clean Ir(111) surface, surface Ir atom (bonded to 9 Ir, and to N of the adsorbate; 0.1 Å above the adsorbate-free surface's top heavy atom) beside intact adsorbed NMe3, surface coverage 0.98 nm⁻²; r²SCAN+rVV10; shortest bond length Ir-Ir 2.73 Å; longest bond length Ir-Ir 2.77 Å; bond length Ir-N (to the adsorbate) 2.25 Å